Calculated properties

ZrSe3, Sb substituting for Se (3-fold site) in a sheet, 8.33% Sb by PBEsol (remark: doubtful: the cells may differ in a second way, such as a distortion that only some of them made, so their differences needn't come from the stated change) => work function 5.21 eV
tetragonal TiNb2B2 (space group P4/mbm, No. 127) by r²SCAN => formation energy -0.72 eV per atom
triclinic Pb7Se2Te5 (space group P-1, No. 2), Sn incorporated on the Pb sublattice (SnPb) (site 1 of 4), on 1 of 14 sublattice sites by HSE06 => calculated widest gap near the Fermi level 0.880 eV, calculated gap between filled and empty levels 0.880 eV
monoclinic MgPd6Ag5 (space group C2/m, No. 12), neutral vacancy on the Ag sublattice (VAg) (site 1 of 3), 36-atom cell, μi = μi(pure element) by r²SCAN => formation energy 1.45 eV
Te2SeO7, vanadium incorporated on the Te sublattice in a sheet, on 1 of 8 sublattice sites by HSE06 => lattice constant a 4.907 Å, lattice constant b 8.868 Å, height between the outermost atoms 9.445 Å, mean distance from the doped site to its 5 nearest neighbours 1.874 Å, change in area per atom 3.180 %
orthorhombic MnNiGe (space group Pnma, No. 62) by PET-OMat-S (machine-learned potential) => volume 13.0 Å³ per atom
rhombohedral Pt2PdNi5 (space group R3m, No. 160) by MACE-MPA-0 (machine-learned potential) => bulk modulus 210 GPa
Al5As3Se3 (space group Pm), neutral H interstitial, 33-atom cell by mBJ => calculated widest gap near the Fermi level 2.409 eV, calculated gap between filled and empty levels 0.000 eV
D8m Mo5Si3, vanadium incorporated on the Mo sublattice (6-fold site), 5% V-doped by r²SCAN+rVV10 => density of states within about 0.4 eV of the Fermi level 0.602 states/eV per atom
triclinic BaPd2SnSb (space group P-1, No. 2), Sr incorporated on the Ba sublattice (SrBa), on 1 of 6 sublattice sites by r²SCAN => density of states within about 0.4 eV of the Fermi level 0.488 states/eV per atom
rhombohedral InAlAsSb (space group R3m, No. 160), Cd incorporated on the In sublattice (CdIn) (next to 1 As and 3 Sb), on 1 of 8 sublattice sites by PBEsol (remark: doubtful: the moment doesn't fit the electron count, so bands are partly filled on this k-mesh) => net spin moment of the cell 0.629 μB, largest spin moment on one atom 0.065 μB
cubic Ba6Sr2Pd (space group Fm-3m, No. 225), (1 1 1) surface plane, 21.6 Å thick film by optB88-vdW (remark: doubtful: it includes the strain energy of another functional's geometry) => surface energy 0.31 J/m²
triclinic In2Te5 (space group P1, No. 1), Mn incorporated on the In sublattice (MnIn) (site 2 of 2), on 1 of 8 sublattice sites by DD-RSH-CAM => calculated widest gap near the Fermi level 0.715 eV, calculated gap between filled and empty levels 0.316 eV, net spin moment of the cell 4 μB, largest spin moment on one atom 4.587 μB
monoclinic FePd6Zn5 (space group C2/m, No. 12), (1 0 0) surface plane, 13.0 Å thick film by r²SCAN+rVV10 => magnetic moment 0.31 μB per atom
monoclinic Sr2Ag2ZrS5 (space group C2/m, No. 12), neutral vacancy on the Sr sublattice (VSr), 30-atom cell, μi = μi(pure element) by LDA (remark: doubtful: it includes the strain energy of another functional's geometry) => formation energy 5.88 eV
tetragonal MgCoGe (space group P4/nmm, No. 129), (1 0 0) surface plane, 13.4 Å thick film by HISS => work function 4.21 eV
SrMgGa4 (space group P-6m2), (11-20) surface, 11.0 Å film by vdW-DF3-opt2 => work function 3.77 eV
4H-SiC (space group P63mc), P substituting for C (site 2 of 2), 1 in 16 by rSCAN (remark: doubtful) => substitution energy 3.19 eV
trigonal ScIn2N3 (space group P-3m1, No. 164), Ti incorporated on the Sc sublattice (TiSc), on 1 of 4 sublattice sites by r²SCAN => lattice constant a 3.258 Å, lattice constant c 7.901 Å, mean distance from the doped site to its 6 nearest neighbours 2.227 Å, change in volume per atom -0.751 %
monoclinic K5H3F2 (space group C2/m, No. 12), (1 1 0) surface plane, 14.6 Å thick film by r²SCAN => ionization energy 3.60 eV
tetragonal La2PdGa10 (space group I4/mmm, No. 139) by PBEsol => density of states within about 0.4 eV of the Fermi level 0.293 states/eV per atom
tetragonal La5In3 (space group I4/mcm, No. 140), (1 0 0) surface plane, 12.7 Å thick film by PBEsol => surface energy 1.02 J/m²
tetragonal BaPtIn3 (space group P4/nmm, No. 129), (1 0 0) surface plane, 9.6 Å thick film by MACE-MPA-0 (machine-learned potential) => surface energy 0.58 J/m²
Zr6RuTe2 (space group P31m) by r²SCAN => lattice constant a 7.876 Å, lattice constant c 3.632 Å